When a 3-atom Rh cluster on Ru(0001), with a quarter layer of O in hcp hollows (2×2) (unreacted with the surface) is calculated with DFT-PBEsol (remark: the same calculation in r2SCAN+rVV10 missed its lab check; rests on an intact structure that is metastable against reacting with the surface), the energy of the heaped or upright form less the flat-lying form is 2.09 eV.

We ran r2SCAN+rVV10 on one Re atom on suspended single-layer 1T-HfS2 with a closest-spaced pair of V_S, one per face (at the top of the penetration barrier) (remark: the spin state depends on the k-mesh) and found that its Re magnetic moment (Hirshfeld) is 0.68 Bohr magnetons and its net magnetic moment (spin) is 1 Bohr magnetons.

When the reaction MoH2Cp2(g) + Si2Cl6(g) + 3 H2(g) → MoSi2(s) + 2 CpH(g) + 6 HCl(g) is calculated with optB88-vdW//rev-vdW-DF2 (remark: this method missed its lab check, putting depositions too far uphill), the electronic reaction energy ΔE_r is 3.70 eV, the Δ_rG at 200 °C, p_i = 1 bar for every gas is 1.50 eV, the Δ_rG at 300 °C, p_i = 1 bar for every gas is 1.03 eV and the Δ_rG at 400 °C, p_i = 1 bar for every gas is 0.57 eV.

We ran r2SCAN+rVV10 on a free-standing (0001) film of 10 cation layers cut from wurtzite (P63mc) AlN (2×2 cell, with 3 × (F⁻ added on the positive face and H⁺ added on the negative face) per 33 Å² cell) (remark: not checked against measurements; sensitive to the arrangement of H; the k-mesh can miss a band edge) and found that its surface ionization energy at the positive end of the polarization is 9.29 eV, its IE of the P⁻ face is 2.78 eV, its electron affinity of the positive polar surface is 7.30 eV, its electron affinity (negative polarization face) is 0.78 eV and its calculated band gap (counting any surface states) is 2.0 eV.

We ran DFT-HSE06 on F on O's site next to interstitial H in monoclinic ZrO2 (P21/c) (charge +1, spin 1/2, on the O site with 3 Zr at a mean 2.09 Å, about C1 symmetry, nucleus: Zr with 7 O at 2.08 to 2.25 Å, 3.25 Å from the atom with the most spin) (remark: this charge is never the stable one) and found that its N↑ − N↓ in the atom's Voronoi cell is 0.126 electrons, its PAW-sphere s spin population of the atom is 0.009 electrons, its N_p↑ − N_p↓ in the atom's PAW sphere is 0.001 electrons, its N_d↑ − N_d↓ in the atom's PAW sphere is 0.084 electrons and its f-electron spin density integrated over the atomic PAW sphere is 0.001 electrons.

We ran DFT-r2SCAN on an O atom (bonded to 1 In, 1 Ga and 2 Zn; 2.61 Å from the defect) at an O vacancy holding one H (charge -1; as H on metal; the missing O was bonded to 2 Ga and 1 Zn; nearest metals Ga at 1.4 Å, Ga at 1.4 Å, Zn at 1.9 Å, Ga at 3.8 Å and In at 3.8 Å) in low-density a-InGaZnO4 (ρ = 5.24 g/cm³) (remark: not checked against measurements; a learned potential made the glass; metals trap two of the electrons, and in HSE06 such forms are almost never as stable as charge +1; without the cell's charged background, about 0.2 eV higher per unit of positive charge; with the core hole its sign may differ) and found that its O 1s BE shift (initial state only) vs. mean O BE of the defect-free film is -0.12 eV and its initial-state chemical shift of the O 1s XPS binding energy from the same atom's defect-free value is -0.09 eV.

When a Si atom (bonded to 5 O at 1.63 to 1.81 Å; bonded to the added O; 3.8 Å into the amorphous SiO2 from the electrode's outer plane) at interstitial O (2.0 Å into the amorphous SiO2 from the electrode's outer plane) in a stack of MIM capacitor with TiN(001) electrodes, amorphous HfO2 and amorphous SiO2 dielectrics and 1.7 added O per nm² is calculated with PBEsol ΔSCF on r2SCAN geometries (remark: atoms' shifts narrowly missed their lab check; one small model of the interface; the shift's zero is unsure by a few tenths of an eV; the frozen core made Si's shifts 12% too large in test molecules), the Si 2p XPS chemical shift from the mean binding energy 3–5.5 Å from the metal electrode in defect-free amorphous SiO2 is -0.45 eV, the Si 2p core-level shift in the initial-state approximation, referenced to the average over sites 3–5.5 Å from the metal in defect-free a-SiO2 is -0.34 eV and the final-state binding-energy shift ΔE_final of Si 2p w.r.t. the site average in pristine a-SiO2 at a distance of 3 to 5.5 Å from the metal is -0.11 eV.

We ran PBE0-D3(BJ) on gaseous Si(NCO)(OMe)3 and found that its coordination bond length Si-N, central atom to ligand is 1.714 Å, its coordination bond length Si-O, central atom to ligand is 1.615 Å, its IAO partial charge of the central Si atom is 1.80 e and its Bader charge of the central Si atom is 3.27 e.